Calculated properties

Reacted O2 (split into 2 × O (on Ta)) on clean (110) surface of tantalum (adsorbate coverage of 0.81 per nm²) was studied in r²SCAN on r²SCAN+rVV10 geometries (remark: other products may be lower), where its work function of the adsorbate-covered surface equals 4.74 eV.

Intact adsorbed hexafluoroacetylacetone (enol) on clean (100) surface of copper (adsorbate coverage of 0.99 per nm²) was studied in r²SCAN on r²SCAN+rVV10 geometries, where its work function of the adsorbate-covered surface equals 5.03 eV.

Within r²SCAN on r²SCAN+rVV10 geometries, reacted Si2H6 (split into 2 × SiH (on Pd) and 4 × H (on Pd)) on clean (111) surface of palladium (adsorbate coverage of 0.95 per nm²) (remark: other products may be lower) is found to have a work function of the adsorbate-covered surface of 4.84 eV.